First-principles data

PET-OMat-S (machine-learned potential) predicts that ScMgGe₂(010) (Amm2, #38) (4.0 Å film) has an E_surf of 1.04 J/m2. PBE predicts that the (100) surface of SnSiO4 (P-421m) (8.9 Å film) (remark: doubtful: it includes the strain energy of another functional's geometry) has an E_surf of 0.94 J/m2.